Calculated properties

G0W0@ωB97X-D3(BJ)//ωB97X-D3(BJ) gives gaseous Ni(allyl)(hfac) (name: (allyl)(hexafluoroacetylacetonato)nickel) (remark: not checked against measurements) a binding energy of occupied level 19 (counted from the highest, with levels of like energy grouped) of 15.9 eV, a binding energy of occupied level 20 (counted from the highest, with levels of like energy grouped) of 16.5 eV, a binding energy of occupied level 21 (counted from the highest, with levels of like energy grouped) of 16.9 eV, a binding energy of occupied level 22 (counted from the highest, with levels of like energy grouped) of 16.9 eV, a binding energy of occupied level 23 (counted from the highest, with levels of like energy grouped) of 17.1 eV and a binding energy of occupied level 24 (counted from the highest, with levels of like energy grouped) of 17.1 eV.